Calculations on Ca4Sr2Ba3 (C2/m, No. 12) with r2SCAN meta-GGA yield a formation energy of 0.01 eV per atom.

Calculations on K3PtO2 (Pnnm) with r2SCAN meta-GGA yield a formation energy of -1.10 eV per atom.

With r2SCAN meta-GGA, we obtain for AuLaBaSi3 (Fmmm, No. 69) a formation energy of -0.75 eV per atom.

Calculations on CdMg2Cs3F9 (P-3m1, No. 164) with r2SCAN meta-GGA yield a formation energy of -3.23 eV per atom.

With r2SCAN meta-GGA, we obtain for Al3Ru (P4_2/mnm, No. 136) a formation energy of -0.52 eV per atom.

With r2SCAN meta-GGA, we obtain for YSc2Cu9 (R-3m) a formation energy of -0.22 eV per atom.

With r²SCAN+rVV10, we obtain for GaSr2N (Pnma, No. 62) a formation energy of -0.68 eV per atom.

With r2SCAN meta-GGA, we obtain for NbHf3Sc2N6 (C2/m, No. 12) a formation energy of -1.93 eV per atom.

Calculations on Ti4AuIn (Cmmm) with r2SCAN meta-GGA yield a formation energy of -0.29 eV per atom.

With r²SCAN+U, we obtain for GaMnMgO4 (P4_122, No. 91) a formation energy of -2.40 eV per atom.

With r2SCAN meta-GGA, we obtain for SnZnAg (C2/m, No. 12) a formation energy of 0.10 eV per atom.

Calculations on AuAgMg3 (Pm-3m, No. 221) with r2SCAN meta-GGA yield a formation energy of -0.34 eV per atom.

With r2SCAN meta-GGA, we obtain for PtNbZr2 (P4/mmm, No. 123) a formation energy of -0.53 eV per atom.

With r²SCAN+rVV10, we obtain for PaBi2Cs2Te6 (C2/m, No. 12) a formation energy of -0.83 eV per atom.

With r2SCAN meta-GGA, we obtain for Y2Ga3 (Cmcm) a formation energy of -0.77 eV per atom.

Calculations on SnAgNa2Br5 (Cmc2_1, No. 36) with r²SCAN+rVV10 yield a formation energy of -1.11 eV per atom.